Calculated properties

According to r²SCAN, Ta3O7F (space group Cmmm, #65) has a formation energy per atom of -3.16 eV per atom.
At the r2SCAN+rVV10 level, AgC4N3 (space group Ima2, #46) shows an incompressibility of 29 GPa.
According to r²SCAN, AgNbO3 (space group R3c, #161) has an ε_∞ of 6.06, a frequency of the softest optical mode at the Brillouin-zone center of 69 cm⁻¹ and a highest Γ-point phonon frequency including LO–TO splitting of 889 cm⁻¹.
At the r²SCAN level, PaNiC2 (space group P4/nmm, #129) shows a formation energy per atom of -0.34 eV per atom.
According to HSE, Th2TiO6 (space group Ccce, #68) has a calculated VBM–CBM gap of 5.22 eV.
At the r2SCAN, against HSE06's band edges level, Al substituting for Mg in spinel Mg2GeO4 shows a donor energy level below the bottom of the conduction band of 0.52 eV and a distance of the deepest charge transition level from the closer band edge of 0.52 eV.
At the r2SCAN+rVV10 level, CdAs2 (space group P2_1/c, #14) shows a shear modulus μ of 20 GPa and an elastic modulus of 53 GPa.
At the r2SCAN, Reuss's bound at 300 K level, calcite-type GaBO3 shows a bulk modulus (Reuss bound) at room temperature calculated with r²SCAN of 199.4 GPa.
At the r²SCAN level, TaO(AsO4) (space group P4/n) shows a formation energy per atom of -2.21 eV per atom.
At the HSE level, CuSbTeS (space group P3m1, #156) shows a calculated VBM–CBM gap of 1.25 eV.
At the TASK level, ZrNH (space group P-62m, #189) shows a calculated TASK lowest direct band gap minus fundamental band gap of 0.11 eV.
At the r²SCAN level, TcRuSi (space group Pnma, #62) shows a net magnetization of 0.00 μB/atom.
At the AMSET without the carriers' screening of phonons (r2SCAN's bands fitted to HSE06's, with spin-orbit coupling) level, ordered Ba0.5Ca0.5CdSnP2 (space group R3m, #160) (temperature: 600, bands: hse06, carriers: holes, doping: 19) shows a μ_h (AMSET, 600 K) of 32 cm²/Vs, an AMSET-calculated p-type mobility at 600 K along the axis with the second-highest mobility of 32 cm²/Vs, a polar optical phonon (POP) fraction of intrinsic hole scattering at 600 K of 94 %, a 1/τ_POP (holes, pure crystal, 600 K) of 96.0 per ps, a μ_h (p = 10¹⁹ cm⁻³, 600 K, AMSET) of 28 cm²/Vs and a σ (p = 10¹⁹ cm⁻³, 600 K, AMSET) of 47 S/cm.
According to r2SCAN+rVV10, Bi13As2 (space group P-3m1, #164) has an average volume per atom of 32.7 Å^3/atom.
At the r²SCAN level, the Ag3Cd3In (112) surface (space group I4mm, #107) shows a surface energy per unit area of 0.66 J/m².
At the r²SCAN level, Ti4Ag9C3 (space group P-3m1, #164) shows an electrical resistivity of a square nanowire 8 nm wide at room temperature (r2SCAN) of 16.3 μΩ cm.
At the r2SCAN+rVV10 level, KAsS2 (space group Cc, #9) shows a theoretical density of 2.71 g/cm3, an energy relative to competing phases of -26 meV atom⁻¹ and an E_coh of 3.32 eV per atom.
According to r²SCAN, Ca2V2O7 (space group P-1, #2) has a net magnetization of 0.00 μB/atom.
At the HSE level, Pa3Rh3Sb4 (space group Imm2, #44) shows a calculated VBM–CBM gap of 0.00 eV.
At the r2SCAN+DMFT at 600 K with a fixed double counting, paramagnetic, with an assumed rate for phonons level, K3Ba4Mn12Ga4As16 (space group P-3m1, #164) (double counting: fixed, bands: r2scan, kelvin: 600) shows a ρ_DMFT(600 K) of 2189 μΩ cm and a thermopower S (DMFT, PM phase, 600 K) of 103 μV K⁻¹.
According to r2SCAN+rVV10, Hf2Pt2InSb (space group I-42d) has an incompressibility of 153 GPa.
At the r2SCAN+rVV10 level, Li2SrSiTe2Se2 (space group Fmm2, #42) shows an average volume per atom of 26.0 Å^3/atom.
At the r²SCAN level, the Ba3Sr2Ge2N6 (100) surface (space group C2/c, #15) shows an IP of 2.08 eV.
At the r2SCAN+U level, Cr2TiV2O10 (space group P2_1/c, #14) shows a net magnetization of 0.20 μB/atom.